| Crystal | Case | Functional | Remark | Reaction threshold energy from thermochemistry at 0 K [eV] |
|---|---|---|---|---|
| gas-phase dissociative ionization e⁻ + HfCl4(thf) → HfCl4 + THF⁺ + 2 e⁻ | thf: tetrahydrofuran | ωB97M-V//ωB97X-D3(BJ) | not checked against measurements | 10.23 |
| SiHF2 + F⁺ + 2e⁻ channel in the electron ionization of gas-phase SiHF3 | - | PBE0-D3(BJ)//ωB97X-D3(BJ) | not checked against measurements | 24.15 |
| the gas-phase dissociative electron attachment e⁻ + CHFClI → CHFI⁻ + Cl | - | B2GP-PLYP-D3(BJ)//ωB97X-D3(BJ) | not checked against measurements | 1.86 |
| gas-phase ion-pair formation e⁻ + SbH2Ph → SbHPh⁺ + H⁻ + e⁻ | - | PBE0-D3(BJ)//ωB97X-D3(BJ) | not checked against measurements | 9.43 |
| gas-phase dissociative electron attachment e⁻ + SbPhCl2 → SbPhCl⁻ + Cl | - | PBE0-D3(BJ)//ωB97X-D3(BJ) | not checked against measurements | 1.71 |
| gas-phase dissociative ionization e⁻ + SnMe(NH2)2 → SnMe(NH2)⁺ + NH2 + 2 e⁻ | - | PBE0-D3(BJ)//ωB97X-D3(BJ) | not checked against measurements | 9.53 |
| reaction Sc(OH)(g) + e⁻ → Sc⁺(g) + OH(g) + 2e⁻ | - | PBE0-D3(BJ)//ωB97X-D3(BJ) | not checked against measurements | 11.21 |
| the gas-phase dissociative electron attachment e⁻ + BOF2 → BF2 + O⁻ | - | r²SCAN-D4//ωB97X-D3(BJ) | not checked against measurements | 4.22 |
| gas-phase dissociative electron attachment e⁻ + TeEtF → TeEt + F⁻ | - | ωB97M-V//ωB97X-D3(BJ) | not checked against measurements | 0.22 |
| reaction Sb(SH)(g) + e⁻ → Sb⁺(g) + SH(g) + 2e⁻ | - | CCSD(T)//ωB97X-D3(BJ) | not checked against measurements; an atom's spin-orbit lowering may be too small | 10.94 |
| the gas-phase dissociative ionization e⁻ + YCl3(NHMe2) → YCl3 + HNMe2⁺ + 2 e⁻ | - | B2GP-PLYP-D3(BJ)//ωB97X-D3(BJ) | not checked against measurements | 9.96 |
| the gas-phase dissociative ionization e⁻ + MnCl → Mn + Cl⁺ + 2 e⁻ | - | ωB97M-V//ωB97X-D3(BJ) | not checked against measurements | 16.32 |
| the gas-phase dissociative ionization e⁻ + BH2(OEt) → BH2⁺ + OEt + 2 e⁻ | - | r²SCAN-D4//ωB97X-D3(BJ) | not checked against measurements; a structure keeps a stray imaginary mode | 14.20 |
| OsF⁺ formation from gas-phase OsF2 (e⁻ + OsF2 → OsF⁺ + F + 2e⁻) | - | PBE0-D3(BJ)//ωB97X-D3(BJ) | not checked against measurements | 14.03 |
| the gas-phase dissociative ionization e⁻ + GeCl3(dmp) → GeCl2(dmp) + Cl⁺ + 2 e⁻ | dmp: 3-dimethylaminopropyl | B2GP-PLYP-D3(BJ)//ωB97X-D3(BJ) | not checked against measurements | 16.61 |
| gas-phase ion-pair formation e⁻ + Mo(NtBu)Me → MoMe⁻ + NtBu⁺ (rearranged) + e⁻ | - | ωB97M-V//ωB97X-D3(BJ) | not checked against measurements | 9.54 |
| polar dissociation of an isolated IF5 molecule to IF4⁺ and F⁻ by electron impact | - | ωB97M-V//ωB97X-D3(BJ) | not checked against measurements | 10.10 |
| gas-phase dissociative electron attachment e⁻ + Ti(vinyl)Cl3 → TiCl3 + C2H3⁻ | - | PBE0-D3(BJ)//ωB97X-D3(BJ) | not checked against measurements | 1.95 |
| gas-phase ion-pair formation e⁻ + ZrCpF → ZrF⁺ + Cp⁻ + e⁻ | - | B2GP-PLYP-D3(BJ)//ωB97X-D3(BJ) | not checked against measurements | 9.69 |
| gas-phase dissociative ionization e⁻ + AlMe2(NHtBu) → AlMe2⁺ + NHtBu + 2 e⁻ | - | B2GP-PLYP-D3(BJ)//ωB97X-D3(BJ) | not checked against measurements | 10.48 |
| dissociation of an isolated GeFBr molecule into GeBr and F⁻ upon capture of a free electron | - | CCSD(T)//ωB97X-D3(BJ) | not checked against measurements | 2.03 |
| gas-phase dissociative electron attachment e⁻ + GeH(OMe)3 → GeH(OMe)2⁻ + OCH3 | - | PBE0-D3(BJ)//ωB97X-D3(BJ) | not checked against measurements | 1.62 |
| polar dissociation of an isolated MoCl(CO)5 molecule to Mo(CO)5⁺ and Cl⁻ by electron impact | - | B2GP-PLYP-D3(BJ)//ωB97X-D3(BJ) | not checked against measurements | 7.37 |
| electron-attachment-induced fragmentation of vapor-phase AsCl2Br into AsCl2⁻ and neutral Br | - | CCSD(T)//ωB97X-D3(BJ) | not checked against measurements; a ground state's spin is unsure | 0.74 |